Simulation summary

Q: What does AM05 give for Mg5ZnS2Te4 (P3m1) (+1.2% biaxial strain in the (0001) plane)?
A: The volume is 30.0 Å^3/atom.